hexagonal beta-CuCNS, iron-for-copper substitution, on 1 of 8 sublattice sites
functional: HSE
remark: doubtful: it includes the strain energy of another functional's geometry
substitution energy: 0.38 eV

RbHgTlCl6 [P312]
functional: MACE-MPA-0 (machine-learned potential)
lowest optical phonon at the zone centre (negative if imaginary): 22.57 cm⁻¹

Ti₂VPd₉ [P4/mmm], neutral palladium monovacancy (site 1 of 4), calculated in a cell of 48 atoms
functional: GGA-PBEsol
density of states within about 0.4 eV of the Fermi level: 0.683 states/eV per atom
spin polarisation near the Fermi level: 50.91 %
net spin moment of the cell: 5.699 μB
largest spin moment on one atom: 1.500 μB

BaAg₂Ge₂, thin film exposing the (100) face, ~9 Å thick, outermost Ag replaced by Cu
functional: GGA-PBEsol
work function: 3.55 eV

Pt₂PdAu₉ [P4/mmm], zinc-for-gold substitution (site 2 of 4), on 1 of 18 sublattice sites
functional: r²SCAN+D3(BJ)+SOC
remark: doubtful: it includes the strain energy of another functional's geometry
substitution energy: -1.08 eV

LiGaO2 [I-42d], neutral O vacancy, 32-atom cell, from the pure elements
functional: DFT-LDA
remark: doubtful: it includes the strain energy of another functional's geometry
formation energy: 4.38 eV

(112̄0) ordered Sr₀.₅Ca₀.₅AuGa surface [P3̄m1], 9.1 Å thick layer
functional: PET-MAD-S 1.6 (machine-learned potential)
surface energy: 0.92 J/m²

Pt3Ni5 [Cmmm]
functional: EAM (force field)
shear modulus (Hill average): 58.81 GPa
Young's modulus (Hill average): 161.2 GPa
Poisson's ratio (Hill average): 0.370
longitudinal speed of sound in a polycrystal: 4.331 km/s
transverse speed of sound in a polycrystal: 1.967 km/s
elastic Debye temperature: 288.4 K

PdSnSe₄, neutral tin monovacancy in a sheet, calculated in a cell of 36 atoms
functional: HSEsol
electron affinity: 5.06 eV

TiWSi [Pnma], (100) surface, 10.0 Å film
functional: r²SCAN+SOC
work function: 3.28 eV

PbTe₂ [I4/mcm], phosphorus-for-tellurium substitution, on 1 of 16 sublattice sites
functional: r²SCAN
substitution energy: 0.95 eV

V₂TaNb₂C₅ [C2/m]
functional: GGA-PBEsol
remark: without LO-TO splitting
highest zone-center phonon: 752 cm⁻¹

PdAuAg4 [C2/m], (010) surface, 6.1 Å film
functional: HSE
remark: doubtful
density of states within about 0.2 eV of the Fermi level: 0.246 states/eV per atom

monoclinic indium germanate, selenium-for-indium substitution, on 1 of 6 sublattice sites
functional: GGA-PBEsol
remark: doubtful: a missing or small moment may come from starting with too little spin, or none
substitution energy: 5.11 eV

Rh₂CoAl, thin film exposing the (112̄0) face, ~8 Å thick, outermost Al replaced by Pt
functional: r²SCAN
magnetic moment: 0.80 μB per atom

AsNbO₄ [Pc]
functional: DFT-LDA
computed widest gap near the Fermi level: 2.076 eV
computed gap between filled and empty levels: 2.076 eV